- La3Ag4Ga2 [C2/m]: r2SCAN single-crystal elastic constant C44 19.6 GPa, single-crystal elastic constant C55 19.3 GPa, single-crystal elastic constant C66 16.8 GPa, single-crystal elastic constant C15 -15.1 GPa, single-crystal elastic constant C25 -10.7 GPa, single-crystal elastic constant C35 -14.6 GPa
- LaCdB₅O₁₀ [#14]: r2SCAN single-crystal elastic constant C11 198 GPa, single-crystal elastic constant C12 106 GPa, single-crystal elastic constant C13 135 GPa, single-crystal elastic constant C22 250 GPa, single-crystal elastic constant C23 104 GPa, single-crystal elastic constant C33 233 GPa
- Au(AsF₆)F [#14]: r2SCAN+rVV10 single-crystal elastic constant C44 9.1 GPa, single-crystal elastic constant C55 8.6 GPa, single-crystal elastic constant C66 3.2 GPa, single-crystal elastic constant C15 1.6 GPa, single-crystal elastic constant C25 1.4 GPa, single-crystal elastic constant C35 -13.1 GPa
- Zr4O5N2 [P1]: r2SCAN single-crystal elastic constant C24 0.5 GPa, single-crystal elastic constant C25 -0.2 GPa, single-crystal elastic constant C26 28.7 GPa, single-crystal elastic constant C34 -0.2 GPa, single-crystal elastic constant C35 0.5 GPa, single-crystal elastic constant C36 -32.7 GPa
- Sr₂Pd₅In₄ [#69]: r2SCAN single-crystal elastic constant C11 114 GPa, single-crystal elastic constant C12 47.3 GPa, single-crystal elastic constant C13 76.0 GPa, single-crystal elastic constant C22 91.6 GPa, single-crystal elastic constant C23 57.9 GPa, single-crystal elastic constant C33 154 GPa
- MoO3 [Pc]: r2SCAN+rVV10 (remark: elastically unstable) single-crystal elastic constant C44 -12.5 GPa, single-crystal elastic constant C55 42.5 GPa, single-crystal elastic constant C66 -45.6 GPa, single-crystal elastic constant C15 -20.6 GPa, single-crystal elastic constant C25 -30.1 GPa, single-crystal elastic constant C35 -46.3 GPa
- Sr₄SnSe₅ [#79]: r2SCAN+rVV10 single-crystal elastic constant C11 101 GPa, single-crystal elastic constant C12 24.4 GPa, single-crystal elastic constant C13 12.8 GPa, single-crystal elastic constant C33 102 GPa, single-crystal elastic constant C44 18.6 GPa, single-crystal elastic constant C66 30.1 GPa
- Sr₂Rh₂Zn [#71]: r2SCAN single-crystal elastic constant C11 112 GPa, single-crystal elastic constant C12 74.3 GPa, single-crystal elastic constant C13 32.3 GPa, single-crystal elastic constant C22 103 GPa, single-crystal elastic constant C23 40.6 GPa, single-crystal elastic constant C33 102 GPa